Simulation summary

crystal  space group  case  theory  remark  result
Al₂Ag₃Sr  #191  under uniaxial strain of -1.5% in the [0001] direction  r2SCAN meta-GGA  doubtful  energy relative to the unstrained structure 1.937 meV per atom
calcium pyroniobate  #12  +2% biaxial strain parallel to (001), zero out-of-plane strain  r2SCAN meta-GGA  doubtful  energy relative to the unstrained structure 7.463 meV per atom
Ga₃Ir₂Mg₂  #12  ε_biax = +1.2% in the (001) plane  PET-OMat-S (machine-learned potential)  -  energy relative to the unstrained structure 1.701 meV per atom; mean biaxial stress (tension positive) 1.310 GPa
ordered PbSe₀.₅S₀.₅  #123  ε_biax = -0.75% in the (001) plane  DFT (PBEsol)  -  energy relative to the unstrained structure 1.561 meV per atom; mean biaxial stress (tension positive) -1.202 GPa
Ni₇Co  #225  ε_biax = -1.5% in the (001) plane  MEAM (force field)  -  energy relative to the unstrained structure 4.064 meV per atom; mean biaxial stress (tension positive) -4.070 GPa
Sn₃Hf₂S₂Se₈  #156  +4.5% biaxial strain parallel to (0001), zero out-of-plane strain  HSE06+D3  doubtful: two programs disagree under rev-vdW-DF2  energy relative to the unstrained structure 42.68 meV per atom
Mg₂GeSe₄  #227  ε_biax = -0.75% in the (001) plane  HSE06 hybrid DFT  -  energy relative to the unstrained structure 0.567 meV per atom; mean biaxial stress (tension positive) -0.560 GPa
SnGe2SiSe8  P-4  +1% biaxial strain in the (100) plane, other dimensions held  r2SCAN meta-GGA  -  energy relative to the unstrained structure 0.877 meV per atom; mean biaxial stress (tension positive) 0.534 GPa
MoRb₄S₄  #215  [110]–[001] shear strain: +3.6%  SevenNet-l3i5 (machine-learned potential)  -  energy relative to the unstrained structure 0.491 meV per atom; tangential stress 0.120 GPa
MgTiCdGa  Pmmm  -1.5% biaxial strain in the (010) plane  MACE-MPA-0 (machine-learned potential)  -  energy relative to the unstrained structure 3.609 meV per atom; mean biaxial stress (tension positive) -2.239 GPa
ordered Ge₀.₅Si₀.₅O₂  #113  ε_biax = -0.8% in the (100) plane  rigid-ion Morse (force field)  -  energy relative to the unstrained structure 2.087 meV per atom; mean biaxial stress (tension positive) -4.737 GPa
pyrite-type platinum dioxide  -  ε_biax = +2.4% in the (111) plane  DFT (PBEsol)  -  energy relative to the unstrained structure 15.63 meV per atom; mean biaxial stress (tension positive) 10.62 GPa
SrBaGeS₄  #11  under uniaxial strain of -0.8% in the [100] direction  MACE-MPA-0 (machine-learned potential)  -  energy relative to the unstrained structure 0.193 meV per atom; uniaxial normal stress (compression negative) -0.273 GPa
rhodium metal  #225  +2% biaxial strain parallel to (110), zero out-of-plane strain  GFN1-xTB (tight binding)  -  energy relative to the unstrained structure 16.94 meV per atom; mean biaxial stress (tension positive) 7.701 GPa
Ga₂ZnV  #119  under uniaxial strain of -1.2% in the [001] direction  PET-MAD-S 1.6 (machine-learned potential)  -  energy relative to the unstrained structure 1.249 meV per atom; uniaxial normal stress (compression negative) -2.468 GPa
L10 FePt  #123  ε_biax = +1.6% in the (001) plane  PET-OMat-S (machine-learned potential)  not the ground state  energy relative to the unstrained structure 7.378 meV per atom; mean biaxial stress (tension positive) 5.403 GPa